When La$_{4}$AsTe$_{3}$ in R$\bar{3}$m, rhombohedral is calculated with SG4 (remark: doubtful: it includes the strain energy of another functional's geometry), the enthalpy of formation is -1.60 eV per atom.
We ran GGA-PBEsol on the (10$\bar{1}$0) surface of molybdenum hemicarbide (Mo$_{2}$C) in P$\bar{3}$1m, trigonal (13.5 Å thick film) and found that its density of electronic states g(E) within roughly 0.2 eV on either side of the Fermi level is 0.734 states/eV per atom.
We ran PET-OMat-S (machine-learned potential) on HfZrAsP in P-6m2 and found that its C44 is 120.2 GPa, its ν$_{VRH}$ is 0.250, its longitudinal sound velocity v$_{l}$ (polycrystalline) is 5.429 km/s, its transverse acoustic velocity v$_{T}$ in polycrystalline form is 3.133 km/s and its θ$_{D}$^el is 386.7 K.
When the (11$\bar{2}$0) Bi$_{2}$Na$_{3}$K$_{3}$ surface in P3m1, trigonal (14.1 Å thick film) is calculated with LDA (remark: doubtful: it includes the strain energy of another functional's geometry), the E$_{surf}$ is 0.35 J/m^2.